ωB97X-D3(BJ) gives gaseous ReO3Br⁻ (doublet, anion of: bromotrioxorhenium) a Hirshfeld charge on the Re atom of 0.56 e, a least positive Hirshfeld charge on one O atom of -0.44 e, a most positive Hirshfeld charge on one O atom of -0.40 e, a Hirshfeld charge on the Br atom of -0.30 e, a Hirshfeld spin population on the Re atom of 0.59 and a lowest Hirshfeld spin population on one O atom of 0.00.